Calculated properties

Ca1 Cl4 Na2 (Pbam, #55) was studied in HSE06, where its calculated band gap E$_{g}$ equals 6.54 eV.
Within r2SCAN, Au4 Zn1 (C2/m, #12) is found to have a magnetic moment per atom of 0.00 Bohr magnetons per atom.
Within r²SCAN+rVV10, Hf1 Mg1 Te6 Y2 (P$\bar{3}$1m, #162) is found to have a volume of 31.6 Å3/atom.
Within r²SCAN+rVV10, ordered In$_{0.75}$Ga$_{0.25}$P (P$\bar{4}$m2, #115) is found to have a density ρ of 4.64 g/cm3, a ΔE vs. competing phases of 21 meV/atom and an E$_{coh}$ of 3.52 eV per atom.